Computed values

r2SCAN meta-GGA run on Ta5B2P (I4/mcm, no. 140), (101) face, outermost layer half a plane of Ta, subsurface B finished: vacuum work function = 4.12 eV
r2SCAN meta-GGA run on SrMgSi2 (Pnma, no. 62), (410) face, outermost layer Si, subsurface Si and 2 Si finished: vacuum work function = 3.74 eV
r2SCAN meta-GGA run on TbCo4B4 (P4_2/nmc, no. 137), (101) face, outermost layer half a plane of Tb2B2, subsurface Co, Co2B3, Co, Co, Co2B3, Co, Tb2B2 and Co finished: vacuum work function = 3.42 eV
r²SCAN+rVV10 run on Ba7TeSe5 (Cmcm, no. 63), (010) face, outermost layer half a plane of Ba, subsurface 2 Ba and Te finished: vacuum work function = 3.23 eV
r2SCAN meta-GGA run on ZrAl3-type MgPd3, (101) face, outermost layer half a plane of Pd, subsurface Mg, Pd and Pd finished: vacuum work function = 4.20 eV
r2SCAN meta-GGA run on paolovite (Pd2Sn), (001) face, outermost layer Pd, subsurface Sn finished: vacuum work function = 4.41 eV
r2SCAN meta-GGA run on Cu7Ge (Fm-3m, no. 225), (110) face, outermost layer Cu3Ge, subsurface 4 Cu finished: vacuum work function = 4.46 eV
r2SCAN meta-GGA run on Ba2SrRuO6 (I4/m, no. 87), (101) face, outermost layer O, subsurface Ba, O and O finished: vacuum work function = 4.06 eV